Computed values

Task: estimate the r2SCAN result for Dy2Au2In (space group P4/mbm).
Answer: electron occupation of the 5d subshell per dysprosium atom 2.2, centroid of the occupied Dy 5d PDOS (E<sub>F</sub> = 0) -2.71 eV, electron occupation of the 5d subshell per gold atom 9.5, centroid of the occupied Au 5d PDOS (E<sub>F</sub> = 0) -5.25 eV, electron occupation of the 5s subshell per indium atom 1.2 and centroid of the occupied In 5s PDOS (E<sub>F</sub> = 0) -5.58 eV

Task: estimate the r2SCAN+rVV10 result for BaAg2RuCl8 (space group P-1, #2).
Answer: hole mass 12° off [01−1] 3.7 m_e, hole mass 9° off [011] 9.4 m_e and effective mass of holes at 3° to the bc-plane normal 20 m_e

Q: What does r2SCAN+rVV10 give for C<sub>16</sub>H<sub>20</sub>CuMo<sub>6</sub>N<sub>6</sub>O<sub>22</sub> (space group P-1)?
A: The heat of formation is -0.86 eV/atom.

Task: estimate the r2SCAN+rVV10 result for C<sub>22</sub>H<sub>12</sub>S (space group P2<sub>1</sub>).
Answer: closest C–H contact distance 1.08 angstrom, shortest C–C distance 1.36 angstrom and closest C–S contact distance 1.74 angstrom

Task: estimate the HSE06 result for inverse perovskite Ba<sub>3</sub>PbO (space group Pm-3m).
Answer: theoretical band-gap energy (incl. SOC) 0.00 eV

Task: estimate the r2SCAN result for K<sub>3</sub>Gd(PO<sub>4</sub>)<sub>2</sub> (space group P2<sub>1</sub>/m).
Answer: shear modulus 32.0 GPa, E-modulus 81.4 GPa, Poisson's ratio 0.27, mass per unit volume 3.92 g/cm^3, bulk modulus 57.9 GPa and universal elastic anisotropy (A<sub>U</sub>) 0.45

Q: What does r2SCAN+rVV10 give for LiCuPaTe3 (space group Cmcm)?
A: The mean Bader basin volume V<sub>Bader</sub> of Li is 4.6 Å^3, the mean Bader basin volume V<sub>Bader</sub> of Cu is 15.7 Å^3, the mean Bader basin volume V<sub>Bader</sub> of Pa is 22.5 Å^3 and the mean Bader basin volume V<sub>Bader</sub> of Te is 41.5 Å^3.

Q: What does r2SCAN+U give for FeAlO(PO4) (space group P21/c)?
A: The C44 is 42.2 GPa, the C55 is 32.6 GPa, the C66 is 47.7 GPa, the C15 is 4.4 GPa, the C25 is -6.7 GPa and the C35 is 14.3 GPa.

Q: What does r2SCAN give for Mg<sub>2</sub>ZrAl (space group P4/mmm)?
A: The Zr NQCC (absolute value) is 14.5 MHz, the highest-frequency Zr NQR line is 4.36 MHz, the principal EFG component V<sub>zz</sub> at the Al site is 2.56 ×10²¹ V/m², the η of the EFG at Al is 0.00, the Al NQCC (absolute value) is 9.08 MHz and the highest-frequency Al NQR line is 2.73 MHz.

Q: What does r2SCAN give for TiSnGeO<sub>6</sub> (space group P-31c)?
A: The electron occupation of the 4s subshell per germanium atom is 0.6, the occupied Ge 4s band center relative to the valence band maximum is -7.55 eV, the electron occupation of the 4p subshell per germanium atom is 0.9, the occupied Ge 4p band center relative to the valence band maximum is -4.58 eV, the electron occupation of the 2p subshell per oxygen atom is 5.0 and the occupied O 2p band center relative to the valence band maximum is -2.51 eV.

Q: What does r2SCAN+rVV10 shifted to the HSE06 gap give for C<sub>12</sub>H<sub>12</sub>N<sub>6</sub>O<sub>2</sub> (space group P2<sub>1</sub>/c)?
A: The n(589 nm) at 16° from c is 1.67, the b-axis refractive index at 589 nm is 1.83 and the RI at 589 nm (vibration direction 40° from a) is 2.16.

Q: What does r2SCAN give for BaYSi4N7 (space group P63mc)?
A: The C11 is 334 GPa, the C12 is 109 GPa, the C13 is 97.8 GPa, the C33 is 364 GPa and the C44 is 114 GPa.